First-principles data

Ag₂CuSbSe₄(100) surface in I-42m, 14.3-Å-thick slab by r2SCAN -> density of states N(E) averaged over approximately EF ± 0.2 eV 0.393 states/eV per atom
Y₃AgZn₂(110) surface in P4/mmm, 7.5-Å-thick slab by HSE06 -> density of states N(E) averaged over approximately EF ± 0.2 eV 0.805 states/eV per atom
Zr₃Mn₃Ge₂Si, slab model of the (10-10) surface, ~11 Å thick, indexed on the ordered crystal's axes, outermost Ge replaced by Sn by HSE06 -> density of states N(E) averaged over approximately EF ± 0.2 eV 0.392 states/eV per atom, spin polarization near the Fermi level -13.34 %, maximum local spin moment 3.678 μB
Pt₃Ni, slab model of the (100) surface, approximately 8 Å thick, with V on the outermost Ni sites by r2SCAN -> density of states N(E) averaged over approximately EF ± 0.2 eV 1.105 states/eV per atom, spin polarization near the Fermi level -4.88 %, maximum local spin moment 1.507 μB